hP12-tungsten diboride in P6₃/mmc, iron dopant on a tungsten site, 1 of 16 replaced | PET-OMat-S (machine-learned potential) | substitution energy: 0.68 eV